{"formula": "BaFeCr2O8", "sg": "C2/m", "xc": "r²SCAN+U shifted to the HSE06 gap", "refractive index at 589 nm (at 28° from a)": 1.47, "refractive index at 589 nm (at 23° from c)": 2.13, "refractive index at 589 nm (along b)": 2.19}
{"formula": "BaNi2Al9", "sg": "#191", "xc": "r2SCAN", "resistivity times mean free path along worst axis [×10⁻¹⁶ Ω m²]": 21.6}
{"formula": "BaAlBi2", "sg": "#129", "xc": "r²SCAN+rVV10", "computed band gap with spin-orbit coupling [eV]": 0.00}
{"formula": "La4Rh4O11", "sg": "Pm", "xc": "r2SCAN", "electrons per atom (filled shells, O 2p)": 4.8, "band centre from the valence band top (filled shells, O 2p) [eV]": -4.04}
{"formula": "Cr3AlC", "sg": "Pm-3m", "xc": "r²SCAN + spin-orbit coupling", "spin magnetisation [T]": 1.33}
{"formula": "TiZnGa2", "sg": "#123", "xc": "r2SCAN", "mean Bader basin volume (Ti) [Å³]": 10.9, "mean Bader basin volume (Zn) [Å³]": 14.8, "mean Bader basin volume (Ga) [Å³]": 16.8}
{"formula": "Na5V3F12", "sg": "#189", "xc": "r²SCAN+U", "volume [Å³ per atom]": 12}
{"formula": "LaRhCu", "sg": "#74", "xc": "r2SCAN", "states at the Fermi level per eV per atom of its element (La 5d)": 0.49, "states at the Fermi level per eV per atom of its element (La 4f)": 0.061, "states at the Fermi level per eV per atom of its element (Rh 4d)": 0.22, "states at the Fermi level per eV per atom of its element (Cu 3d)": 0.082}
{"formula": "Mg8Ga2Sn", "sg": "#12", "xc": "r2SCAN", "shear modulus [GPa]": 20.3, "Young's modulus [GPa]": 52.9, "Poisson ratio": 0.30, "density [g/cm³]": 3.21, "hydrostatic bulk modulus [GPa]": 43.3, "universal anisotropy index": 0.95}
{"formula": "K2SrGeO4", "sg": "#82", "xc": "r2SCAN", "energy above hull [meV/atom]": 58, "cohesive energy [eV/atom]": 4.51, "density [g/cm³]": 3.39}
{"formula": "Fe2Ni3", "sg": "#12", "xc": "r2SCAN", "electrons per atom (filled shells, Fe 3d)": 6.7, "band centre from the Fermi level (filled shells, Fe 3d) [eV]": -3.29, "electrons per atom (filled shells, Ni 3d)": 8.8, "band centre from the Fermi level (filled shells, Ni 3d) [eV]": -2.37}
{"formula": "CsNpTaO6", "sg": "#74", "xc": "r²SCAN+U", "mean Bader basin volume (Cs) [Å³]": 38.9, "mean Bader basin volume (Np) [Å³]": 14.0, "mean Bader basin volume (Ta) [Å³]": 9.0, "mean Bader basin volume (O) [Å³]": 15.5}
{"formula": "CaNiAs", "sg": "#194", "xc": "r2SCAN", "absorption of a small sphere in water (400 to 700 nm) [μm²/μm³]": 31, "absorption of a small sphere in water (700 to 1350 nm) [μm²/μm³]": 6.3}
{"formula": "NdNiP", "sg": "#194", "xc": "HSE06", "remark": "4f levels left out", "computed band gap [eV]": 0.0}
{"formula": "LiTl2VBr6", "sg": "P-1", "xc": "r²SCAN+U+rVV10", "net magnetic moment [μB per atom]": 0.0}
{"formula": "Ta6NiAu", "sg": "#200", "xc": "r2SCAN", "states at the Fermi level per eV per atom of its element (Ta 5d)": 1.48, "states at the Fermi level per eV per atom of its element (Ni 3d)": 0.99, "states at the Fermi level per eV per atom of its element (Au 5d)": 0.30}